Compound, Space group, System, Functional, Result
trigonal Hf₂Zr₂P, P3̄m1, -, SevenNet-l3i5 (machine-learned potential), arithmetic mean of the Voigt and Reuss shear moduli 30.32 GPa; polycrystalline Young's modulus (Hill) 83.25 GPa; C11 124.9 GPa; C12 79.98 GPa; C13 107.6 GPa; C33 205.1 GPa
Sb4Te4SeS, P2/m, -, DFT-HSE06, calculated band gap Eg 0.40 eV
Mo3Zn, Pm-3n, -, DFT-r2SCAN, density 9.804 g cm⁻³; ⟨dNN⟩ 2.537 Å; lattice parameter a 4.928 Å; mean distance d_avg of the 12 nearest atoms from the Zn site 2.755 Å
Pd3SeS5, R3, -, HSE06+D3(BJ), V/N 16.5 Å³ per atom
orthorhombic Zn₂HgSnS₄, Pmm2, -, DFT-PBEsol, DOS within ~0.4 eV of EF 0.170 states/eV per atom; maximum zone-centre vibrational frequency of the computational cell 253.2 cm⁻¹
tetragonal AgIn₂AsSe₂, I4̄m2, -, DFT-HSE06, formation energy from the elements -0.49 eV atom⁻¹
rhombohedral Rh₄Bi₄SeS₃, R3, -, DFT-HSE06, formation energy from the elements -0.59 eV atom⁻¹
Ta5V, P4/mmm, -1.5% uniaxial strain along [110], r²SCAN+D3(BJ)-ATM, V/N 17.1 Å³ per atom